Q: What does GGA-PBEsol give for cubic Ag3 Al4 Ni5 Ti4 in P-43m, No. 215?
A: The ΔHf is -0.39 eV atom⁻¹.

Q: What does GGA-PBEsol give for a (0 1 0) slab of monoclinic Bi1 Hf1 O6 Sr2 in P2_1/c, No. 14 (slab thickness = 6.0 Å) (remark: doubtful: a missing or small moment may come from starting with too little spin, or none)?
A: The workfunction is 4.97 eV.